Simulation summary

(Y, F) co-substituted perovskite SrHfO3 (1 Y on Hf sites and 1 F on O sites per 8 formula units), stress-free P1 cell, most stable ordering found, pseudocubic frame with a ≤ b ≤ c by r2SCAN+rVV10 (remark: not checked against measurements; includes local shifts around the defects) -> mean polar displacement of Hf along a 0.014 Å, mean polar displacement of Hf along b 0.001 Å, mean polar displacement of Hf along c 0.006 Å, ionic polarization from formal charges 1.3 μC/cm²